First-principles data

According to DFT (LDA), corundum-type O3Ti2 (R-3c) (remark: doubtful) has a DOS within ~0.2 eV of EF of 0.415 states/eV per atom. According to DFT (LDA), the (001) surface of WGeSi (Cmcm) (6.9 Å film) has a DOS within ~0.2 eV of EF of 0.661 states/eV per atom. At the DFT (PBE) level, a (001)-oriented surface of AsNiSe (P213) (8.8 Å film) shows a DOS within ~0.2 eV of EF of 0.477 states/eV per atom. According to DFT (PBEsol), a (110)-oriented slab of AlCo (about 8 Å thick) has a DOS within ~0.2 eV of EF of 0.740 states/eV per atom.